Computed values

low-density amorphous InGaZnO4 (mass density 4.75 g/cm³) containing an H_i defect (charge -1, as a hydroxyl whose O is bonded to Ga at 1.92 Å, In at 2.21 Å, with the next O 1.8 Å from H) was studied in r2SCAN meta-GGA (remark: a learned potential made the glass; this method's wavenumbers just missed their lab check), where its harmonic O–H stretch wavenumber equals 3201 cm-1, its d_O-H equals 0.992 Å and its Bader charge on H equals 0.62 e.
A pair made of substitutional As on the Si site and substitutional Ga on the Si site in low quartz (SiO2) (charge 0, atom: As with 4 O at 1.65 to 1.70 Å, part of the defect) was studied in r2SCAN meta-GGA, where its ground-state partial charge on arsenic from Bader analysis equals 2.81 e.
Within DFT (PBEsol), the band of the bend of OH bonded to three Zn (the lower in wavenumber of 2 such; one mode per cell) on ZnO(0001) (wurtzite, hydroxylated, bridging OH 5.6/nm²) (1.1 nm² cell) (remark: such values missed their lab check in r2SCAN+rVV10; the slab has an unscreened polarization field) is found to have a harmonic vibrational frequency of 383 cm-1.
An ordered monolayer of the thiol C8H18S (R-SH → RS* + ½ H2, R = octyl) on clean Ir(111) single-crystal surface (4.49 molecules per nm², 2 per cell) was studied in optB88-vdW on rev-vdW-DF2 geometries (remark: this kind of calculation missed its lab check; such changes were mostly too negative; noisy by about 0.05 eV), where its work function difference (coated minus uncoated) equals -2.06 eV.
A surface Hf atom (bonded to 6 O, and to F of the adsorbate; 1.4 Å below the adsorbate-free surface's top heavy atom; one of 2 alike) beside reacted WF6 (split into F5W (on Hf and O) and F (on Hf)) on pristine monoclinic HfO2(-111) (coverage 0.76 per nm²) was studied in r2SCAN on r2SCAN+rVV10 geometries (remark: other products may be lower), where its Bader effective charge of hafnium in the ground state equals 2.65 e, its final-state Bader charge of Hf, including the core-hole charge equals 2.81 e and its range (max − min) of Hf 4f7/2 shifts over like atoms in the initial-state approximation equals 0.24 eV.
Within r2SCAN meta-GGA, an O atom (bonded to 4 Ga; 2.77 Å from the defect) at interstitial H (charge -1; as H on metal; nearest metals Ga at 1.6 Å, Ga at 2.8 Å, Ga at 2.9 Å, Ga at 3.0 Å and Ga at 3.2 Å) in Ga2O3 with an amorphous structure (remark: not checked against measurements; a learned potential made the glass; usually not the lowest form at this charge; without the cell's charged background, about 0.2 eV higher per unit of positive charge; with the core hole its sign may differ) is found to have an O 1s XPS binding energy shift (initial-state approximation) referenced to the mean of all O sites in the defect-free film of 0.56 eV and an initial-state O 1s core-level binding energy shift relative to the same atom in the defect-free structure of -0.05 eV.
Within transition-state theory on r2SCAN+rVV10, a single Cu adatom on 1 ML pseudomorphic Cu/W(110) (remark: not checked against measurements; the added element's arrangement is assumed) is found to have a single-path hopping rate in the most favorable direction at 25 °C of 1.7e+07 s⁻¹, a single-path hopping rate in the most favorable direction at 100 °C of 1.8e+08 s⁻¹, a single-path hopping rate in the most favorable direction at 250 °C of 2.7e+09 s⁻¹ and a single-path hopping rate in the most favorable direction at 400 °C of 1.2e+10 s⁻¹.
The Al-O pair (Al on Rh's site and interstitial O) in Rh (space group Fm-3m) (108-site supercell, 3.22 Å apart, sharing 2 host neighbours, O beside 4 Rh) was studied in r2SCAN meta-GGA (remark: not checked against measurements; the interaction reaches far, so further shells and periodic images may matter), where its binding energy Eb (positive values indicate an attractive interaction) equals -0.064 eV.